First-principles data

a single Al adatom on graphene under 1.5% of biaxial tension; r2SCAN+rVV10; dTS(ad–C), shortest, lowest-barrier hop 2.31 Å; adatom height at the transition state of the easiest hop, relative to the clean surface's outermost atom 2.17 Å; net atomic charge from Bader analysis at the saddle of the easiest hop 0.83 e; size of the adatom's Hirshfeld spin moment at the activated state of the easiest hop 0.00 Bohr magnetons